Simulation summary

PET-OMat-S (machine-learned potential) run on AgNaBeSiSe₄ in #82 (remark: doubtful: the cell and its end members may not have kept one structure) finished: energy of mixing from BeAg2SiSe4 and BeNa2SiSe4 in the I-4 structure = 19.26 meV/atom